Simulation summary

[DFT (LDA)] ordered Hf0.75Ti0.25N (space group Cmmm), (100) biaxial strain, ε∥ = +2%, ε⊥ = 0: calculated E_gap = 0.00 eV
[DFT-PBEsol] Hf2TaNb2C5 (space group C2/m), +2.25% shear, axes [100] and [010]: calculated E_gap = 0.00 eV
[PET-OMat-S (machine-learned potential)] Mo3W5N8 (space group Cm): Hill shear modulus = 191.6 GPa, E_VRH = 482.1 GPa, Poisson's ratio (Hill) = 0.258, polycrystalline longitudinal sound velocity = 6.632 km/s, transverse elastic wave velocity in the polycrystal = 3.786 km/s, elastic-constant Debye temperature TD = 576.7 K
[HSE06@PBE] ordered TlGaS0.5Se1.5 (space group P3m1) (remark: doubtful: the step to a band edge, which was taken from another method's bands, may not hold here): calculated E_gap = 0.25 eV
[r2SCAN0] ordered PbSe0.6Te0.4 (space group C2/m): calculated minimum direct energy gap = 1.660 eV
[DFT-r2SCAN] ordered Mg2Ge0.5Si0.5O4 (space group P3m1): average volume per atom = 10.7 Å^3/atom
[DFT-PBE] Pb2HfTiO6 (space group R3m) (remark: doubtful: it includes the strain energy of another functional's geometry): E_f = -2.41 eV/atom
[PBE+D3(BJ)] ordered HfS1.2Se0.4Te0.4 (space group Cm): E_f = -1.43 eV/atom
[MACE-MPA-0 (machine-learned potential)] VWSi4 (space group C2/m): average volume per atom = 13.2 Å^3/atom
[DFT-PBEsol] ordered Sn0.4Ge0.6Se (space group C2/m), (001) plane strained biaxially by -1%: average volume per atom = 23.0 Å^3/atom
[rigid-ion Morse (force field)] ordered Ba0.8Sr0.2O (space group I4/mmm) (remark: without LO-TO splitting): ω_max(Γ) = 456 cm-1
[rev-vdW-DF2] BN (space group Fmm2), -2% [010] uniaxial strain: maximum first-shell N–neighbour separation r_max = 1.449 Å, average transverse strain = -0.003 %